{"compound": "a-ZrO2 on a-SiO2", "system": "Zr atom (bonded to 7 O at 1.98 to 2.39 Å; 2.9 Å from the defect's centre; 0.9 Å into the amorphous ZrO2 from the interface) at an O vacancy (charge +1; spin moment 1 μB; 2.8 Å into the amorphous ZrO2 from the interface) in a stack", "method": "PBEsol ΔSCF on HSE06 geometries", "remark": "atoms' shifts narrowly missed their lab check; one small model of the interface; includes a wider rearrangement of the stack; atoms move off their sites", "Zr 3d initial-state shift with respect to the average binding energy in the interior of the amorphous ZrO2 without the defect [eV]": 0.01, "final-state contribution to the Zr 3d core-level shift relative to the mean line inside defect-free amorphous ZrO2 [eV]": -0.59}